formula; symmetry; system; theory; remark; result
Ta3RuVN5; P3m1; -; HISS; doubtful: this method may have relaxed the cell to another structure than the given one; atomic volume 10.2 Å³ per atom
HgNa₂S₂; I4/mmm; -; DFT (PBEsol); -; electron effective mass 0.35 mₑ
In3BSbAs3; R3m; -; GAM; -; mean density of states in a window of roughly ±0.2 eV centred on EF 0.038 states/eV per atom
Ru₅Ti; Cmmm; -; HSE03; -; atomic volume 13.8 Å³ per atom
CuAl; P6/mmm; +2.4% uniaxial strain along [1-100], other dimensions held; DFT (PBEsol); doubtful; E_strain 4.885 meV per atom
LiRhNiIn; F-43m; -; r2SCAN meta-GGA; -; ΔEf -0.26 eV atom⁻¹
Sn2PtS6; P-31m; -; rVV10; -; "direction-averaged hole mass mh (harmonic mean) 0.449 mₑ; Hill-averaged shear modulus GH 21.48 GPa; E_Hill 54.27 GPa; elastic stiffness constant C11 135.2 GPa; elastic stiffness constant C12 32.58 GPa; elastic stiffness constant C13 16.82 GPa"
SnAlNaSe₄; I4̄; -; DFT-LDA; doubtful; direction-averaged hole mass mh (harmonic mean) 1.311 mₑ
PbNi₂Ta; Fm3̄m; -; DFT-LDA; -; "elastic stiffness constant C44 67.60 GPa; ν_VRH 0.414"
AuPt₆As; Fm3̄m; on the lattice of Pt6AuSb; DFT-LDA; -; mean density of states in a window of roughly ±0.2 eV centred on EF 1.001 states/eV per atom
MnAl2; P4/mmm; -; rSCAN; -; "mean density of states in a window of roughly ±0.2 eV centred on EF 0.424 states/eV per atom; ⟨vF⟩ 5.184 10⁵ m/s; spin polarization around the Fermi energy -24.38 %; maximum site-projected spin moment 2.178 Bohr magnetons"
Ni₅CoPtRu; P4/mmm; -; DFT (PBEsol); -; frequency of the lowest Γ-point optical mode (negative values denote imaginary frequencies) 112.9 cm^-1
Ba₄Te₃O; Pm3̄m; -; TPSS; doubtful: it includes the strain energy of another functional's geometry; ΔEf -1.77 eV atom⁻¹
ZrTiNi2Ge4; P4mm; -; DFT-LDA; -; mean density of states in a window of roughly ±0.2 eV centred on EF 0.667 states/eV per atom
SrAgAsO4; Cmcm; -; MACE-MPA-0+D3(BJ) (machine-learned potential); -; atomic volume 15.4 Å³ per atom
TiAuAgCs₂S₄; C222; at 2 GPa; HSE06 hybrid DFT; -; atomic volume 26.5 Å³ per atom
Hg₃CdBeS₅; R3m; -; DFT (PBEsol); -; compression modulus 63 GPa
GaAl₄InN₆; Cm; -; r2SCAN meta-GGA; -; εs 9.2
HgLiCsTe₂; Cmme; -; DFT (PBEsol); -; compression modulus 15 GPa
AgPdZrMg; F4̄3m; -; optB86b-vdW; -; ΔEf -0.41 eV atom⁻¹
GaY₂Lu₃N₆; P6̄m2; -; DFT (PBEsol); -; ΔEf -1.45 eV atom⁻¹
Rb2LaScS4; P-3m1; -; optB86b-vdW; -; electron effective mass 0.80 mₑ
CdK₄As₂; R3̄m; -; DFT-LDA; -; ΔEf -0.43 eV atom⁻¹
SnCuNiMg; F4̄3m; -; HSE03; without LO-TO splitting; maximum zone-center phonon frequency (no LO-TO splitting) 258 cm^-1